Within PBE0, monoclinic Cl2CrH4O2 in No. 12 (uud state) is found to have a theoretical bandgap energy of 4.62 eV.

Within GGA-PBEsol, rhombohedral AlLaO6P2 in No. 166 (under 15 GPa pressure) is found to have a theoretical bandgap energy of 3.09 eV.

Within r2SCAN0, monoclinic GeMg3O8Sn4 in No. 6 is found to have a theoretical bandgap energy of 2.08 eV.

Within HSE06+D3, rhombohedral CIN in No. 160 is found to have a theoretical bandgap energy of 5.77 eV.

Within MS1, tetragonal CoLa2Ni4Si3 in No. 115 is found to have a theoretical bandgap energy of 0.00 eV.

Within DFT-LDA, CoRu8 in I4/mmm is found to have a theoretical bandgap energy of 0.00 eV.

monoclinic NbO10Ta2V in No. 8 was studied in HSE, where its theoretical bandgap energy equals 2.50 eV.

Experiment gives Ni3Si (Pm-3m) a band gap of 0 eV (metallic, no gap). Ni3Si in Pm-3m was studied in OFR2, where its theoretical bandgap energy equals 0.00 eV.